Calculated properties

formula, space group, system, method, result, expt.
Be1 In2 Te4, "I-4, no. 82", -, r²SCAN, heat of formation -0.46 eV per atom, -
Bi1 S6 Ta3, "P-62m, no. 189", -, r²SCAN, compression modulus 79 GPa, -
Cu1 O5 Ti2, "C2/c, no. 15", -, "r2SCAN+U, at 300 K with vibrations", V(300 K) from r2SCAN+U including phonons 10.73 A^3/atom, -
In1 S2 Sc1, "R-3m, no. 166", -, "r2SCAN+rVV10, without spin-orbit coupling, over all directions", CBM effective mass 0.87 m_e, -
Al4 Ge1 Si1 Te2, "Cm, no. 8", -, r2SCAN+rVV10, modulus of rigidity 22 GPa; Young's modulus of elasticity 54 GPa, -
Al2 Mn1, "I4/mmm, no. 139", -, r²SCAN, mass per unit volume 4.27 g/cm^3; cohesive energy per atom 3.69 eV per atom, -
Mo2B (dimolybdenum boride), "Cmcm, no. 63", spin-orbit: if heavy, linear response in r2SCAN, λ_e-ph 0.39, -
Zr3N4 (trizirconium tetranitride), "Cmcm, no. 63", -, HSE06, theoretical lowest direct bandgap 0.94 eV, "Zr3N4 (cubic (c-Zr3N4), I-43d): band gap 1.6 eV"